Computed values

GGA-PBEsol predicts that Si1 Ta3 (P4$_{2}$/n) has a calculated E$_{g}$ of 0.00 eV. When Si1 Ta3 (A15, Pm-3n) is measured, the band gap is 0 eV (a metal, no gap).
r2SCAN+rVV10 gives Ag3 Ca3 Zn8 (Immm) a bulk modulus K of 69 GPa.
r2SCAN+rVV10 predicts that Nb12 Te16 Tl1 (P$\bar{3}$) has a calculated density of 7.63 g cm⁻³, a ΔE vs. competing phases of -1 meV atom⁻¹, a cohesive energy per atom of 4.82 eV per atom and an electronic density of states at the Fermi level N(E$_{F}$) of 0.41 per eV per atom.
r²SCAN gives ordered Sr$_{0.8}$Ca$_{0.2}$O (I4/m) a calculated density of 4.74 g cm⁻³, a ΔE vs. competing phases of 20 meV atom⁻¹ and a cohesive energy per atom of 5.34 eV per atom.